C17H10FN3O2 (P-1) by r²SCAN+rVV10 => conduction-band effective mass 8.80 m_0
RbAgCdS2 (Cmme) by r²SCAN+rVV10 => conduction-band effective mass 0.39 m_0
CdH₃SI₃ (Pm) by r²SCAN+rVV10 => conduction-band effective mass 0.30 m_0
GaSm₃O₆ (Cmc2₁) by DFT-r2SCAN => conduction-band effective mass 0.49 m_0
FeSi₄P₄ (P1) by DFT-r2SCAN => conduction-band effective mass 0.60 m_0
SnErKCl₆ (P312) by r²SCAN+rVV10 => conduction-band effective mass 2.70 m_0
RbLiBaCl4 (P21/m) by r²SCAN+rVV10 => conduction-band effective mass 0.49 m_0
YNa₂SbSe₄ (P2/m) by r²SCAN+rVV10 => conduction-band effective mass 0.30 m_0
C₈H₉BrOS (P1̄) by r²SCAN+rVV10 => conduction-band effective mass 1.50 m_0
AcH(CN₂) (Cmcm) by DFT-r2SCAN => conduction-band effective mass 0.88 m_0
ScAg₄F₇ (C2/m) by DFT-r2SCAN => conduction-band effective mass 0.59 m_0
PdRbHCl₆ (P1̄) by r²SCAN+rVV10 => conduction-band effective mass 1.90 m_0
MgBi₂Te₄ (R3̄m) by r²SCAN+rVV10 => conduction-band effective mass 0.24 m_0
PaCeSr₂O₆ (P2₁/c) by DFT-r2SCAN => conduction-band effective mass 29.00 m_0
BaSrLaBiO6 (Pc) by DFT-r2SCAN => conduction-band effective mass 1.00 m_0
Mn₃O₂F₄ (C2) by r²SCAN+U => conduction-band effective mass 1.60 m_0